DFT results

Within LDA, rutile TiO2 with 1 Ba for Ti and 2 interstitial H in 8 formula units (lowest arrangement found, stress-free, space group Cm, the ideal rutile cell's axes a ≤ b) (remark: the same calculation in r2SCAN+rVV10 missed its lab check; the rutile cell is partly reconstructed; undoped rutile TiO2 comes out much too soft) is found to have a frequency of the soft mode polarized along a of 254 1/cm, a soft-mode frequency along the b axis of 83 1/cm, a frequency of the c-polarised soft phonon of 228 1/cm, a fraction of the a-axis ionic permittivity due to the soft mode of 0.26, a ratio of the soft-mode dielectric strength to the ionic permittivity along b of 0.12 and a soft-mode fraction of the ionic dielectric constant along c of 0.12.
gaseous IrI(CO)2 (name: dicarbonyliodoiridium) was studied in binary-encounter-Bethe (BEB) theory on Hartree-Fock orbitals with an ωB97M-V threshold (remark: not checked against measurements; Hartree-Fock's electronic state may differ from DFT's), where its total ionisation cross section σ_ion for 10 eV electrons equals 0.167 Å², its total ionisation cross section σ_ion for 12 eV electrons equals 1.08 Å², its total ionisation cross section σ_ion for 15 eV electrons equals 3.07 Å², its total ionisation cross section σ_ion for 20 eV electrons equals 5.97 Å², its total ionisation cross section σ_ion for 30 eV electrons equals 10.4 Å² and its total ionisation cross section σ_ion for 50 eV electrons equals 14.0 Å².